First-principles data

Calculations on In substituting for Sn in Zr6IrSn2 in P-62m (1 in 6) with r2SCAN+SOC yield a substitutional energy of 0.7 eV.
With SG4, we obtain for a neutral Ti vacancy (8-fold site) in Ti2Ni2Cu2InAl in P-4m2 (32-atom cell) an average DOS within approximately ±0.4 eV of the Fermi level of 0.604 states/eV per atom.
With PBEsol, we obtain for the point defect Ni_As in As2 Bi1 Sr5 in Fmmm, no. 69 (1 in 8) a substitutional energy of 3.4 eV.
Calculations on the (11-20) surface of Pt1 Ru6 in R-3m, no. 166 (5.4 Å film) with PBEsol yield an average DOS within approximately ±0.2 eV of the Fermi level of 1.337 states/eV per atom.
With PBEsol, we obtain for the point defect V_Mg^{0} (next to 4 Ga and 8 Mg) in Ga1 In2 Mg5 in C2/m, no. 12 (32-atom cell, from the pure elements) (remark: doubtful) a ΔEf of 0.5 eV.
With r²SCAN, we obtain for the point defect Co_Fe in Fe1 Hf2 Ir1 in Fm-3m, no. 225 (1 in 8) a substitutional energy of -0.5 eV.
With SG4, we obtain for the point defect V_Ti^{0} (site 2 of 3) in O1 Ti5 in C2/c, no. 15 (36-atom cell, Ti-rich) (remark: doubtful: it includes the strain energy of another functional's geometry) a ΔEf of 2.8 eV.
With r²SCAN, we obtain for Al1 In1 P2 in Cm, no. 8 a cell length a of 17.54 Å, a unit-cell edge length b of 4.018 Å and a lattice parameter c of 8.042 Å.
Calculations on the (001) surface of Rh2 Sn1 in Pnma, no. 62 (12.0 Å film) with PBEsol yield a γ_surf of 1.8 J/m2.
Calculations on C2 Nb2 V1 in C2/m, no. 12 with PBEsol yield an average volume per atom of 12 Å^3/atom.
Calculations on B substituting for S (site 2 of 2) in Y4CSeS2 in P2/m (1 in 8) with LDA (remark: doubtful: it includes the strain energy of another functional's geometry) yield a substitutional energy of 5.5 eV.
With LDA, we obtain for the point defect V_In^{0} (site 2 of 3) in In3 S6 Sc1 in P2_1/m, no. 11 (40-atom cell) (remark: doubtful) a total spin magnetic moment of the cell of 0.320 μ_B and a maximum spin magnetic moment on a single atom of 0.088 μ_B.
With LDA, we obtain for the point defect Sn_Mn (next to 3 F and 3 S) in F2 Li1 Mn3 S4 in P-3m1, no. 164 (1 in 9) (remark: doubtful: it includes the strain energy of another functional's geometry) a substitutional energy of 1.0 eV.
Calculations on a neutral Al vacancy (next to 5 Ni and 3 Ru) in RuNi2Al3 in P-3m1 (36-atom cell) with LDA yield an average DOS within approximately ±0.4 eV of the Fermi level of 0.493 states/eV per atom.
With PBEsol, we obtain for Pd5 Zn4 Zr1 in P4/mmm, no. 123 (remark: doubtful: the cell is unstable against strain in DFT) a single-crystal elastic constant C11 of 152.0 GPa, a single-crystal elastic constant C12 of 173.4 GPa, a single-crystal elastic constant C13 of 157.6 GPa, a single-crystal elastic constant C33 of 200.0 GPa and a single-crystal elastic constant C44 of 89.21 GPa.
With PBEsol+DMFT, we obtain for As2 Mn1 Y6 in P31m, no. 157 a maximum dynamically screened moment of a d shell in the paramagnetic state of 0.882 μ_B and a highest instantaneous on-site magnetic moment of the d electrons of 2.369 μ_B.
With LDA, we obtain for the (100) surface of In8 Zn1 in I4/mmm, no. 139 (9.9 Å film) a work function φ of 4.0 eV.
Calculations on Cr substituting for V (14-fold site) in V8W in I4/mmm (1 in 24) with MACE-MPA-0 (machine-learned potential) yield a substitutional energy of -0.1 eV.
With r2SCAN+D3(BJ), we obtain for Mo2 S8 Sn1 W1 in P-6m2, no. 187 a cell length a of 3.271 Å and a lattice parameter c of 24.58 Å.
With HISS, we obtain for the (100) surface of C2 Ta1 Zr1 in P4/nmm, no. 129 (9.6 Å film) a work function φ of 3.5 eV.
With BEEF-vdW, we obtain for NiWO4 (nickel tungstate) in P2_1/c, no. 14 a magnetization M of 0.3 μB per atom.
With r²SCAN, we obtain for the (110) surface of Ca1 La2 Mg1 in P4/mmm, no. 123 (11.3 Å film) a γ_surf of 0.7 J/m2.
Calculations on the (010) surface of MnFe3Co2 in Cmmm (11.9 Å film) with PBEsol yield an average DOS within approximately ±0.2 eV of the Fermi level of 1.059 states/eV per atom, a spin polarisation in the vicinity of the Fermi level of 20.16 % and a maximum spin magnetic moment on a single atom of 2.807 μ_B.
Calculations on the (010) surface of Bi2 Mg1 O4 in C2/m, no. 12 (8.4 Å film) with PBEsol yield a VBM depth below vacuum of 5.2 eV.
Calculations on the point defect B_C (next to 4 Si) in C5 Si2 Ta2 Ti1 in P3m1, no. 156 (1 in 15) with MACE-MPA-0 (machine-learned potential) yield a substitutional energy of 1.4 eV.
Calculations on the point defect N_O (3-fold site) in Cu7 In1 O4 in C2/m, no. 12 (8.33% N) with r²SCAN yield a cell length a of 6.308 Å, a unit-cell edge length b of 5.942 Å, a lattice parameter c of 9.028 Å, an average of the 3 shortest interatomic distances from the doping site of 1.834 Å and a relative change in mean atomic volume of -1.891 %.
Calculations on the (001) surface of Al12 V1 in Im-3, no. 204 (7.5 Å film) with PBEsol yield a spin polarisation in the vicinity of the Fermi level of 1.17 % and a maximum spin magnetic moment on a single atom of 0.602 μ_B.
With PBEsol, we obtain for Ba2 Cd1 P2 in Cmc2_1, no. 36 a polycrystalline shear wave velocity of 2.237 km s⁻¹ and a Debye temperature from elastic constants of 239.3 K.
Calculations on the (110) surface of Mg4 Rh5 Zn1 in P4/mmm, no. 123 (8.7 Å film) with r²SCAN yield a γ_surf of 1.7 J/m2.
With r2SCAN+rVV10, we obtain for the point defect Sn_In in Ga1 In1 S3 in P6_1, no. 169 (1 in 6) a substitutional energy of 1.5 eV.
Calculations on a neutral Cd vacancy (next to 4 S) in Cd2Zn2S3Te in Pm (32-atom cell, from the pure elements) with MACE-MPA-0 (machine-learned potential) yield a ΔEf of 2.3 eV.
With WC, we obtain for Bi1 O2 Y2 in I4/mmm, no. 139 an average DOS within approximately ±0.4 eV of the Fermi level of 0.125 states/eV per atom.